First-principles data

Formula; Symmetry; Case; Method; Result; expt.
tetragonal Pt5InAs; P4/mmm; -; r2SCAN with spin-orbit coupling; r²SCAN bandgap Eg with SOC 0.00 eV; -
monoclinic Ca5(BO3)3F(20-1); Cm; -; r²SCAN; E_surf 0.68 J m-2; -
triclinic Zr23S32(1-10); P1; -; r²SCAN; E_surf 0.55 J m-2; -
PaZn3; P63/mmc; (11-20) surface; r²SCAN; work function φ 4.23 eV; -
monoclinic Tc2Si; P2_1/m; -; r²SCAN; "density 9.15 g/cc; cohesive energy 6.01 eV per atom; DOS(EF) 0.493 per eV per atom"; -
YAG (YAG); Ia-3d; -; r²SCAN; "shear modulus μ 113 GPa; Young's modulus of elasticity 283 GPa"; shear modulus = 115.7 GPa (ceramic), Young's modulus = 300 GPa (ceramic)
tetragonal Ag2BeSiS4; I-4; -; r²SCAN; "shear modulus μ 23 GPa; Young's modulus of elasticity 64 GPa"; -
Magnéli phase V8O15; -; -; r2SCAN+U; "density 4.65 g/cc; energy above the lowest-energy combination of other phases 3 meV atom⁻¹; DOS(EF) 0.06 per eV per atom"; -
MnAl4; I4/m; (121) surface; r²SCAN; work function φ 4.15 eV; -
CoNiGa2; Fm-3m; -; r²SCAN; mean atomic volume 11.9 Å³ per atom; -
orthorhombic SrAl2Se4; Cccm; -; r²SCAN; "density 4.00 g/cc; energy above the lowest-energy combination of other phases -80 meV atom⁻¹; cohesive energy 4.20 eV per atom"; -
AlSb (aluminum antimonide); -; -; r²SCAN; magnetic moment per atom 0.00 μB per atom; -